[r²SCAN+rVV10] near-interface Si dangling bond with two Si and one Ge back-bonds at SiO2 on Si-strained Si0.5Ge0.5(001), 0.8 Å into the Si0.5Ge0.5 from interface 2, total charge 0, reaction: Si-H + HF → Si-F + H2 (remark: one path at one site in one model; the reactants have a lower arrangement; not checked against measurements): energy of the reaction's starting structure, taking the isolated uncharged passivated site plus HF in vacuum as zero = -0.19 eV
[r2SCAN] a Ge dangling bond (backed by two Ge and one O) near the interface of Al2O3 on Ge(001), 0.3 Å into the Ge from interface 2, the lower (001) face of Ge against Al2O3, total charge 0, reaction: Ge-H + HF → Ge-F + H2 (remark: one path at one site in one model; the reactants have a lower arrangement; not checked against measurements): energy of the reaction's starting structure, taking the isolated uncharged passivated site plus HF in vacuum as zero = 0.11 eV